First-principles data

Calculations on Sc on Si's site next to Si on C's site in 4H-SiC [P63mc] (4H polytype, charge +3, on the Si site with 4 C at 1.88 to 1.89 Å and the C site with 4 Si at 1.89 Å, atom: Sc with 6 Si at 2.30 to 2.82 Å and 4 C at 2.36 to 2.69 Å, part of the defect) with r²SCAN yield a ground-state q_Bader(Sc) of 1.24 e.